GaCrSe3 in P2_1/m, monoclinic, AFM, alternating (010) planes by rev-vdW-DF2 → largest local spin magnetic moment μ_spin 2.844 Bohr magnetons, energy relative to the FM-initialized state -14.56 meV per Cr atom
ZnCo4Fe in C2/m, monoclinic by r²SCAN (remark: doubtful: it includes the strain energy of another functional's geometry) → formation energy per atom 0.00 eV per atom
VTiO3 in Pm-3m, cubic by PET-OMat-S (machine-learned potential) (remark: not the ground state) → compression modulus 198 GPa
Au3CuNi2Pt6Ir4 in P1, triclinic by HSE06 → density of states N(E) averaged over approximately E_F ± 0.4 eV 0.702 states/eV per atom